Calculated properties

[r²SCAN+rVV10] α-Ta2C, partner: MgO(001), face: (0 0 1): work of adhesion Wad on MgO(001) (r2SCAN+rVV10) = 0.97 J/m²